r2SCAN predicts that Cs2NaCrI6 [P-3m1] has a magnetic moment of 0.0 Bohr magnetons per atom.

r2SCAN gives Ni2CaSrO6 [P3m1] a magnetic moment of 0.0 Bohr magnetons per atom.